| crystal | space group | system | theory | remark | result |
|---|---|---|---|---|---|
| oxidative addition Ni(CO)3(g) + HF(g) → NiHF(CO)3(g) | - | - | ωB97X-D3(BJ) | - | activation entropy at 298 K and 1 bar (from separated reactants, singlet path) -122.3 J/(mol K); zero-point contribution to the activation enthalpy (from separated reactants, singlet path) -3.0 kJ/mol |
| α-cristobalite SiO2(101) surface with 2.4 OSi(CH3)3 and 2.4 OH groups per nm² | - | C atom (in a molecule with no bond to the surface; bonded to H and 2 C) of intact adsorbed 2,2,6,6-tetramethyl-3,5-heptanedione (enol), at a coverage of 0.61/nm² | r2SCAN+rVV10 | one of several forms of this termination | bond length C-H 1.08 Å; shortest bond length C-C 1.37 Å; longest bond length C-C 1.43 Å; height above the adsorbate-free surface's top heavy atom 1.3 Å |
| cubic SiC | F-43m | Si-site Ti in the core of the 30° Si-core Shockley partial, Burgers vector 1/6⟨112⟩, line along ⟨110⟩, glide plane (111), core structure: glide set, with its core atoms paired along the line, one defect per 12.3 Å of line | r²SCAN | - | distance from Ti to its nearest atom (in the bulk, charge 0) 2.00 Å; Löwdin charge of Ti (in the bulk, charge 0) 1.16 e; relaxation volume (in the bulk, charge 0) 5.3 Å³ |
| non-crystalline In-Zn oxide of metal composition In:Zn = 2:1 | - | interstitial H (charge -1) | r²SCAN | not checked against measurements; a learned potential made the glass; without the cell's charged background, about 0.2 eV higher per unit of positive charge; with the core hole its sign may differ; some sites may ionize in a larger cell; some sites aren't minima in HSE06; some sites include a lasting rearrangement of the glass; most sites probably have a lower form | initial-state O 1s binding-energy shift (averaged over the O within 4 Å of the defect, relative to the same atoms without it, mean over 33 sites) -0.06 eV; initial-state O 1s binding-energy shift (averaged over the O within 4 Å of the defect, relative to the same atoms without it, lowest of 33 sites) -0.19 eV; initial-state O 1s binding-energy shift (averaged over the O within 4 Å of the defect, relative to the same atoms without it, highest of 33 sites) 0.16 eV |
| nitrogen vacancy with an added fluorine atom near the interface of Si3N4 deposited on the polar faces of GaN | - | a-Si3N4/GaN(0001) Ga-face, interface 1, 5.1 Å into the a-Si3N4 | HISS | one site in one model; includes a wider rearrangement of the stack; not checked against measurements | passivation reaction energy (negative if exothermic) exchanging atoms with F2 molecules (Fermi level at mid-gap of GaN) -3.26 eV; passivation reaction energy (negative if exothermic) from HF, releasing 1/2 H2 (Fermi level at mid-gap of GaN) -0.22 eV |
| gas-phase reaction CH3CH2NCH2 → CH2NCH2 + CH3 | - | - | a collision-limit estimate on ωB97M-V//PBE0-D3(BJ) with Lindemann falloff | not checked against measurements | log10 of an upper bound on the rate constant in s⁻¹ (300 °C, in 100 Pa of N2) -11.4 |
| tetragonal Al3Ta | I4/mmm | tI8 D0₂₂, stretched along [101] under uniaxial stress | r²SCAN | - | stiffness of the softest long-wavelength acoustic wave (at 12.5% tensile strain) 21.8 GPa |
| BAs (space group F-43m) doped with Sn to 1.1×10²¹ cm⁻³ (3.12% substitution of B) | - | periodic neutral impurities, r2SCAN lattice of the undoped host, spin-orbit coupling neglected | LAK on r2SCAN geometries | not checked against measurements | shift of the valence band edge on doping (aligned at the host's cores) 0.012 eV; spectral weight kept by the valence band edge 96 %; share of the valence band edge on Sn 3.4 %; shift of the conduction band edge on doping (aligned at the host's cores) -0.115 eV; spectral weight kept by the conduction band edge 96 %; share of the conduction band edge on Sn 5.2 % |
| InAs | - | Ti_In, net charge +1 e | HSE06 (partly with r2SCAN force constants) + T-matrix | not checked against measurements; the defect's scattering is probably a little low; a charged defect's resonance can depend on the cell's size | lowest resonant phonon-scattering frequency (sharp or broad, from the scattering phase shifts) 2.0 THz |
| reactant complex of the gas-phase reaction Hf(N(CH3)2)3Cp + cyclo[NHSiH2NHSiH2] → Hf(NHSiH2NHSiH2(cyclo[CHCHCHCHCH]))(N(CH3)2)3 | - | singlet; second reactant: a molecular model of a silazane ring of two Si; surface modeled: silicon nitride | ωB97X-D3(BJ) | - | Si-C distance (bond that the reaction forms) 3.32 Å; Si-C Mayer bond order (bond that the reaction forms) 0.00 |
| monoclinic ZrO2 | P21/c | Mg on Zr's site next to Ti on Zr's site, in its lowest form at each charge | r²SCAN | the pair may not be bound; not checked against measurements | relaxation volume (charge -3, Fermi level at the valence band top) 1.3 Å³; relaxation volume (charge -3, Fermi level at the conduction band bottom) 1.0 Å³ |
| corundum (Al2O3) | - | Ru_i, charge -1, spin 1/2, about C1 symmetry, nucleus: O with 3 Al at 1.83 to 1.93 Å and 1 Ru at 2.25 Å, 2.25 Å from the atom with the most spin | DD-PBE0 on HSE06 geometries | this charge is never the stable one | isotropic ¹⁷O hyperfine coupling a -58.9 MHz; axial ¹⁷O hyperfine coupling b (A∥ = a + 2b) -13.0 MHz; quadrupole coupling eQVzz/h of ¹⁷O 1.88 MHz; net spin on the atom (in its Voronoi cell) 0.073 electrons |
| a-InGaZnO (In:Ga:Zn = 3:1:1) | - | In atom (bonded to 5 O; to 6 O without the defect; 2.48 Å from the defect) at an O vacancy with one H 2.9 Å away (charge -1; as H on metal; the missing O was bonded to 2 In, 1 Ga and 1 Zn; the metals nearest to the vacant site are In at 1.4 Å, Ga at 1.7 Å, In at 2.5 Å, Zn at 2.5 Å and In at 3.6 Å) | r²SCAN | such values missed their lab check, which had only other elements; a learned potential made the glass; metals trap two of the electrons, and in HSE06 such forms are almost never as stable as charge +1 | quadrupole coupling C_Q of ¹¹⁵In -110 MHz; field-gradient asymmetry η 0.88 |
| clean Si(111)-2×2 with adatoms | - | reaction GeH3C4H9(g) → GeH2C4H9* + H* (dissociative adsorption; GeH2C4H9 goes to the Si adatom and H to the Si rest atom) at an adatom and the nearest rest atom (bare Si and bare Si), 1.54 nm² cell | transition-state theory on HSE06-D3(BJ)//r2SCAN+rVV10 | r2SCAN+rVV10 missed its lab check on barriers; a barrierless path may exist; a lower path may exist | log10 of the rate constant of crossing the barrier in s⁻¹ (from the adsorbed state, 400 °C) 6.7; log10 of the rate constant of crossing the barrier in s⁻¹ (from the adsorbed state, 600 °C) 8.1; log10 of the rate constant of crossing the barrier in s⁻¹ (from the adsorbed state, 800 °C) 8.9; log10 of the rate constant of crossing the barrier in s⁻¹ (from the adsorbed state, 1000 °C) 9.5 |
| gas-phase dissociative ionization e⁻ + CrO2H(NMe2) → Cr(O)H(NMe2)⁺ + O + 2 e⁻ | - | - | r2SCAN-D4//ωB97X-D3(BJ) | not checked against measurements; the double hybrid and the other functionals disagree | thermochemical threshold energy at 0 K 13.75 eV |
| loss of H⁺ from the neutral complex [Ge(C6H4O2)2(H2O)2] to give [Ge(C6H4O2)2(OH)(H2O)]⁻ in water | - | ligand, in any protonation state: catecholate | r2SCAN-D4/SMD//B3LYP-D4 with no outer waters and a literature proton hydration energy | the same calculation in ωB97M-V/SMD missed its lab check; the method's mean absolute error on like measurements is 4.0 log units | pKa at 25 °C -1.8 |
| cubic Pd | Fm-3m | F_i, in equilibrium with HF and H2 at 1 bar each, compound phases excluded | PBEsol on rescaled r2SCAN geometries | not checked against measurements; run without spin, though r2SCAN would give the crystal moments | log10 of the solubility in F atoms per host atom (100 °C) -64.4; log10 of the solubility in F atoms per host atom (400 °C) -37.6; log10 of the solubility in F atoms per host atom (800 °C) -25.1 |
| La2O3(0001) (hexagonal, hydroxylated, 10.0 OH/nm²) | - | band of the bend of OH bonded to two La (mixed with the bend of OH bonded to three La; the 2nd highest in wavenumber of 3 such; one mode per cell) at the reacting site before the step O-H* + HfCl4 → O-HfCl3* + HCl, in-plane cell area of 1.2 nm² | GGA-PBEsol | such values missed their lab check in r2SCAN+rVV10; one of several forms of this termination | harmonic wavenumber 697 cm-1 |
| aqueous-phase [VO(H2PO4)(H2O)4]+ | - | distorted octahedral, doublet, ligand bound by 1 phosphoryl O, protonated at phosphoryl O ×2; ligand, in any protonation state: phosphate | ωB97M-V/SMD//B3LYP-D4 with no outer waters | - | HOMO energy -10.286 eV; LUMO energy (may be a diffuse state) 0.143 eV; continuum solvation energy -464.2 kJ/mol; dipole moment (about the center of mass) 19.84 D |
| rearranged form of bare monoclinic HfO2(001), then modified (O replaced by 2 Cl: 0.9 per nm²) | - | recoil ejection of Cl from the surface, kick along the outward normal to the Cl atom, which has 1 Cl-Hf bond to the surface and is outermost, 1.06 nm² cell at 0 K, one trajectory after a recoil of 6.837 eV | r2SCAN molecular dynamics | the fragment may still share charge with the slab where its flight was stopped | magnetic moment within the Cl's atomic spheres (at 82.98 fs) 0.27 μB |
| clean Si0.25Ge0.75(001)-2×1 slab | - | band of the wag of PH2 bonded to Si (one mode per cell) at the reacting site after the step PH3(g) → PH2* + H* (at the two atoms of one dimer (bare Si and bare Si)), in-plane cell area of 2.5 nm² | rev-vdW-DF2 | not checked against measurements; the product may have lower forms | infrared intensity (per cell, field normal to the surface) 1.6 km/mol |
| B/P co-doped amorphous silica (3 B and 2 P per 14 Si, Si28B6P4O75 supercell) | - | reaction P=O + HCl → P(Cl)-OH of one molecule with one P=O bond, at a 1.45 Å bond chosen as representative, where the P under attack has four O neighbors at 1.45, 1.56, 1.56 and 1.58 Å and the O of the double bond is bonded to 1 P | r2SCAN+rVV10 | this method missed its lab check on reaction energies; the glass is a bond-switching model; includes a lasting rearrangement of the glass | free energy of reaction (each gas at 1 bar, 25 °C) 1.22 eV; free energy of reaction (each gas at 1 bar, 400 °C) 1.80 eV; free energy of reaction (each gas at 1 bar, 900 °C) 2.55 eV |
| cubic AlRh | Pm-3m | Zn diffusing by the vacancy mechanism, substitutional on the Rh site, paired with V_Rh | r²SCAN | - | Bader charge of Zn (in the lowest state) -0.43 e; magnetic moment of Zn (in the lowest state) 0 μB; relaxation volume (in the lowest state) -1.8 Å³; shortest Zn-Al distance (in the lowest state) 2.60 Å; shortest Zn-Rh distance (in the lowest state) 2.91 Å |
| cluster of 6 platinum atoms on an octahedrally coordinated (1T) PtSe2 monolayer | - | adsorbed without reacting with the surface | rev-vdW-DF2 | the same calculation in r2SCAN+rVV10 missed its lab check; rests on an intact structure that is metastable against reacting with the surface | energy of the heaped or upright form less the flat-lying form -0.48 eV |
| β-Ga2O3 | C2/m | v_O–Be_Ga center, mean bond lengths 2.00 Å to the 6 O neighbours of the Ga site and 1.87 Å to the 3 Ga neighbours of the O site, net magnetization 1 μB at charge 0 and 0 μB at charge -1, metastable configuration of charge 0 | HISS | one charge is never the lowest (negative U); such values missed their lab check | vertical emission energy if radiative (electron capture at charge 0) 0.75 eV; vertical photoionization energy (electron release from charge -1) 3.79 eV |
| the gas-phase protolysis SiHI2N(CH3)2 + HI → SiI3N(CH3)2 + H2 | - | - | PW6B95-D3(BJ)//ωB97X-D3(BJ) | the same calculation in ωB97M-V missed its lab check on activation energies | activation enthalpy at 298 K (from separated reactants, singlet path) 131.8 kJ/mol |
| a-InGaZnO (In:Ga:Zn = 1:3:6) | - | Zn atom (bonded to 3 O and 1 H; to 4 O without the defect; 1.72 Å from the defect) at interstitial H (charge -1; as H on metal; nearest metals Zn at 1.6 Å, Zn at 1.7 Å, Zn at 2.8 Å, Zn at 2.8 Å and Ga at 2.9 Å) | r²SCAN | such values missed their lab check; a learned potential made the glass; usually not the lowest form at this charge; includes a lasting rearrangement of the glass; the sign means little, as η is near 1 | quadrupole coupling C_Q of ⁶⁷Zn -14.6 MHz; field-gradient asymmetry η 0.90 |
| the reaction Co(tmeda)Cl2* → Co(tmeda)Cl* + Cl* on Si-terminated CoSi2(111) precovered with 6.1 Co per nm² | - | 1.49 nm² cell, tmeda: tetramethylethylenediamine | harmonic transition-state theory on r2SCAN+rVV10//rev-vdW-DF2 | the same calculation in rev-vdW-DF2 missed its lab check on clean surfaces' barriers; an adsorbed state may be short-lived; the saddle has no imaginary mode on a rigid slab; may be too fast, as any rise to the separated fragments isn't counted | log10 of the forward rate constant in s⁻¹ (200 °C) 12.5; log10 of the forward rate constant in s⁻¹ (300 °C) 12.5; log10 of the forward rate constant in s⁻¹ (400 °C) 12.5 |
| Ga at the Cu Σ3 (112)[1-10] symmetric tilt GB (fcc) | - | 1 solute atom per 0.63 nm² | r²SCAN | this method missed its lab check | segregation energy from a substitutional site in bulk Cu (negative if bound) (most stable site) -0.06 eV |
| tetragonal ordered Ga0.5Al0.5Sb | P-4m2 | Hf_Al, ordered alloy | DD-RSH-CAM | spin-orbit coupling matters here, and is left out; less sure for a partly filled d or f shell; this method missed its lab check | transition level above valence band (+1/0) 0.80 eV; transition level below conduction band (+1/0) 0.36 eV |
| β-Si3N4(0001) with 6.0 × 10¹⁴ OH/cm² and 6.0 × 10¹⁴ NH/cm² | - | etch step (*N)2(*NH)SiF + HF(g) → (*N)2SiF2···*NH2 (HF adding across the Si-N back bond (to *NH)), simulation cell of 1.50 nm² | HSE06-D3(BJ)//r2SCAN+rVV10 with a CCSD(T) cluster correction | r2SCAN+rVV10 missed its lab check on barriers; the surface is metastable, as it has a lower form | activation barrier (from the adsorbed state) 1.51 eV |
| the reaction HBr* → Br* + H* on Si-terminated Mo3Si(110) precovered with 7.4 Br per nm² | - | 1.35 nm² cell | harmonic transition-state theory on RPBE//rev-vdW-DF2 | the layer rearranges into a higher form than its reference, and a lower one may exist | log10 of the forward rate constant in s⁻¹ (200 °C) -3.2; log10 of the forward rate constant in s⁻¹ (300 °C) -0.5; log10 of the forward rate constant in s⁻¹ (400 °C) 1.4; log10 of the backward rate constant in s⁻¹ (300 °C, per site at unit coverages) 5.0; log10 of the reaction probability per collision from the gas (300 °C, if the layer doesn't block it) -15.8 |